We ran MACE-MPA-0 (machine-learned potential) on YMgLa2 [Fm-3m] and found that its formation energy is 0.0 eV/atom. We ran DFT-HSE06 on NiAl4Pb [P4/mmm] and found that its density of states within about 0.2 eV of the Fermi level is 0.336 states/eV per atom. When cubic V3MgN [Pm-3m, no. 221] is calculated with SevenNet-0 (machine-learned potential), the volume is 12 Å³/atom. We ran HSE12s on Heusler TiNi2Ga [Fm-3m] and found that its lowest optical phonon at the zone centre (negative if imaginary) is 104.5 cm⁻¹. When trigonal WSSe [P3m1, no. 156] is calculated with GFN1-xTB (tight binding) (remark: doubtful: it relaxed to a cell whose proportions differ from the given one's by over 8%), the volume is 18 Å³/atom. We ran DFT-r2SCAN on trigonal SiGe2 [P-3m1, no. 164] and found that its density is 4.397 g/cm³, its mean distance to the nearest neighbour is 2.399 Å, its lattice constant a is 3.953 Å, its lattice constant c is 9.676 Å and its mean distance from the Si site to its 4 nearest neighbours is 2.398 Å. We ran DFT-r2SCAN on monoclinic Ga2Li2SeS3 [C2, no. 5] and found that its electron effective mass is 0.35 m_e. When tetragonal RbCsH2I4 [I422, no. 97] is calculated with HSE06+BSE, the binding energy of the lowest direct exciton is 0.822 eV, the energy of the lowest bright exciton is 3.896 eV and the refractive index at 589 nm with excitons is 2.129.